| compound | space group | method | remark | result |
|---|---|---|---|---|
| trigonal Pb₃SrNb₂O₉ | P3̄m1, #164 | SG4 | doubtful | hole eff. mass (directional harmonic avg.) 0.621 m_e |
| orthorhombic ordered Mg₀.₂₅Cd₀.₅Hg₀.₂₅Se | Amm2, #38 | HSE06 hybrid DFT | - | theoretical band gap E_g 1.30 eV |
| Hf3RuIn2 | P4/mmm | TM | - | electronic density of states near the Fermi level (within about 0.2 eV) 0.680 states/eV per atom |
| rhombohedral La₂MnFeO₆ | R3̄, #148 | HISS | - | highest spin magnetic moment among all atomic sites 3.542 μB |
| monoclinic BiTeS₂ | C2, #5 | DFT-LDA | - | E_form -0.14 eV per atom |
| monoclinic Cu₂ZnSnS₂TeSe | Cm, #8 | r2SCAN+rVV10 | doubtful: it includes the strain energy of another functional's geometry | energy relative to the composition-weighted average of Cu₂ZnSnS₂Se₂ and Cu₂ZnSnS₂Te₂ in their Fmm2 forms 1.759 meV/atom |
| trigonal BaScHg₂Al₂ | P3̄m1, #164 | GGA-PBEsol | - | mean atomic volume 24.4 Å3/atom |
| trigonal KYSe₂ | P3̄m1, #164 | GGA-PBEsol | - | wavenumber of the lowest-lying optical phonon at the Brillouin zone centre (negative if imaginary) 81.79 cm^-1; relative permittivity ε_r (electronic contribution, averaged over directions) 5.591; directionally averaged long-wavelength refractive index 2.365; optical birefringence (extraordinary minus ordinary) -0.351 |